Calculated properties

compound, system, theory, remark, interlayer spacing between cation layers 1 and 2 (numbered from the positively polarized surface) [Å], interlayer spacing between cation layers 2 and 3 (numbered from the positively polarized surface) [Å], interlayer spacing between cation layers 3 and 4 (numbered from the positively polarized surface) [Å], interlayer spacing between cation layers 4 and 5 (numbered from the positively polarized surface) [Å], interlayer spacing between cation layers 5 and 6 (numbered from the positively polarized surface) [Å], interlayer spacing between cation layers 6 and 7 (numbered from the positively polarized surface) [Å]
unsupported (011) nanosheet comprising 8 cationic layers of orthorhombic Pca21-ZrO2, "c as the polar axis, 1 surface oxygen exchanged one-for-one for NH on each side per 38 Å² cell", r2SCAN+rVV10, not checked against measurements; it may have no barrier to the lower form; only metastable, 1.396, 2.024, 1.728, 2.028, 1.561, 1.949